Calculated properties

Q: What does GGA-PBEsol give for the neutral $\mathrm{O_{i}}$ defect in Sc$_2$Pt$_3$Al [R$\bar{3}$m] (24-atom supercell, elemental reference states)?
A: The formation energy E$_f$ is -2.89 eV.

Task: estimate the GGA-PBEsol result for a (110) thin film of Nb$_3$Au$_2$ (ca. 10 Å thick, outermost niobium exchanged for titanium).
Answer: magnetization M 0.22 Bohr magnetons per atom

Q: What does HSE06 hybrid DFT give for the (010) surface of Pb3S2Se [C2/c] (12.7 Å film)?
A: The calculated E$_g$ (direct) is 1.653 eV.

Task: estimate the GGA-PBEsol result for the Pb$_3$SnSe$_3$Te(110) surface [P4mm] (thickness t = 6.3 Å).
Answer: surface formation energy 0.19 J/m^2

Task: estimate the GGA-PBEsol result for the neutral $\mathrm{Pt_{Al}}$ defect (5-fold site) in BaPtAl$_6$ [P4/mmm] (32-atom supercell, elemental reference states).
Answer: formation energy E$_f$ -1.84 eV

Task: estimate the optB88-vdW result for a freestanding sheet of ScHf$_3$Te$_8$ [C2/m] (1 ML) (remark: doubtful).
Answer: WF 5.42 eV

Q: What does r2SCAN meta-GGA give for the $\mathrm{K_{Sr}}$ defect (next to 5 F and 4 O) in Sr$_2$MnO$_3$F [P4/nmm] (with 25% potassium) (remark: not the ground state)?
A: The density of states N(E) averaged over approximately E$_F$ ± 0.4 eV is 0.116 states/eV per atom, the spin polarization around the Fermi energy is 99.91 %, the cell spin magnetic moment is 7 μ_B and the max. atomic spin moment m$_s$ is 3.165 μ_B.

Q: What does HISS give for Y4PdS2 [Cmcm]?
A: The density of states N(E) averaged over approximately E$_F$ ± 0.4 eV is 0.457 states/eV per atom.

Q: What does MACE-MPA-0 (machine-learned potential) give for In substituting for Sn in Zr3Sn [Pm-3m] (1 in 8)?
A: The ΔE$_{sub}$ is 0.58 eV.

Q: What does DD-RSH-CAM give for the $\mathrm{Re_{Nb}}$ defect in monoclinic gadolinium orthoniobate (with 25% rhenium)?
A: The calculated electronic gap between occupied and empty levels is 3.430 eV, the cell spin magnetic moment is 30 μ_B and the max. atomic spin moment m$_s$ is 6.996 μ_B.

Q: What does PET-OMAD-S (machine-learned potential) give for the Sc$_5$Sb$_4$S(110) surface [I4/mmm] (thickness t = 11.4 Å)?
A: The surface formation energy is 0.52 J/m^2.

Task: estimate the HSE06 hybrid DFT result for the (111) facet of vacancy-ordered double perovskite rubidium hexaiodopalladate(IV) (thickness t = 19.1 Å).
Answer: calculated E$_g$ (direct) 0.773 eV

Task: estimate the r2SCAN meta-GGA result for the neutral $\mathrm{Al_{i}}$ defect in Y$_3$Ir$_2$NiAl$_3$ [P31m] (27-atom supercell, elemental reference states).
Answer: formation energy E$_f$ 2.30 eV

Task: estimate the MACE-MPA-0 (machine-learned potential) result for HfV$_2$Ag$_2$ [Cmcm].
Answer: atomic volume 16.9 Å^3/atom

Task: estimate the r2SCAN meta-GGA result for ZrNi$_5$Zn$_7$ [C2].
Answer: a 9.673 angstrom, unit-cell parameter b 8.304 angstrom and length of lattice vector c 4.909 angstrom

Q: What does r2SCAN meta-GGA give for Ca$_6$VS$_4$O$_4$ [I4/mmm] (remark: doubtful: it includes the strain energy of another functional's geometry)?
A: The alloy formation enthalpy from the Fm$\bar{3}$m parent compounds Ca$_6$VO$_8$ and Ca$_6$VS$_8$ is 242.2 meV per atom.